* the reaction SiHN(C(CH3)(NCH3))(CH3)* → Me-amd* + SiH* on Si-terminated IrSi(011) (axes b < a < c), Me-amd: N,N'-dimethylacetamidinate: RPBE//rev-vdW-DF2 (remark: the saddle has no imaginary mode on a rigid slab) activation energy from the adsorbed reactant 0.82 eV